crystal & space group & functional & result & experimental value \\
\hline
C$_{10}$H$_{10}$Cu$_{2}$O$_{12}$ & No. 14 & hybrid DFT (HSE06) & calculated direct band gap 3.74 eV & - \\
RhNb$_{3}$(PO$_{4}$)$_{6}$ & No. 146 & hybrid DFT (HSE06) & calculated direct band gap 3.35 eV; calculated E$_{g}$ (with SOC) 3.23 eV; calculated minimum vertical band gap in the presence of SOC 3.23 eV & - \\
C$_{18}$H$_{4}$CuF$_{10}$N$_{2}$O$_{4}$ & No. 2 & hybrid DFT (HSE06) & calculated direct band gap 3.36 eV & - \\
RbAgCu$_{2}$Cl$_{4}$ (rubidium silver copper chloride) & No. 23 & hybrid DFT (HSE06) & calculated direct band gap 4.15 eV; calculated E$_{g}$ (with SOC) 3.28 eV & - \\
C15H12BrClN2O3 & Cc & hybrid DFT (HSE06) & calculated direct band gap 3.26 eV; calculated E$_{g}$ (with SOC) 3.26 eV & - \\
Ni(NO$_{3}$)$_{2}$ & No. 31 & r2SCAN+U & calculated direct band gap 3.30 eV & - \\
C$_{14}$H$_{6}$N$_{4}$O$_{7}$ & No. 4 & hybrid DFT (HSE06) & calculated direct band gap 2.50 eV; calculated E$_{g}$ (with SOC) 2.50 eV & - \\
NaNiUSe$_{3}$ (sodium nickel uranium selenide) & No. 63 & hybrid DFT (HSE06) & calculated direct band gap 1.34 eV & - \\
K$_{2}$Np$_{3}$SnS$_{8}$ (potassium neptunium tin sulfide) & No. 160 & hybrid DFT (HSE06) & calculated direct band gap 1.98 eV & - \\
BaPt(CN)$_{4}$·4H$_{2}$O & No. 15 & hybrid DFT (HSE06) & calculated direct band gap 2.02 eV; calculated E$_{g}$ (with SOC) 1.89 eV; calculated minimum vertical band gap in the presence of SOC 1.89 eV & - \\
C$_{8}$H$_{7}$NO$_{4}$S & No. 2 & hybrid DFT (HSE06) & calculated direct band gap 2.69 eV; calculated E$_{g}$ (with SOC) 2.66 eV & - \\
HfS$_{2}$ (hafnium sulfide) & No. 166 & hybrid DFT (HSE06) & calculated direct band gap 2.96 eV; calculated E$_{g}$ (with SOC) 1.74 eV; calculated minimum vertical band gap in the presence of SOC 2.86 eV & HfS2 (P-3m1): band gap 1.96 eV (n-type) \\